DFT results

Bi3SbSi2O10 in P1; GGA-PBEsol (remark: doubtful: the cell and its end members may not have kept one structure); ΔE_mix vs. Cmc21 Bi2SiO5 and Cmc21 Sb2SiO5: 1.551 meV atom⁻¹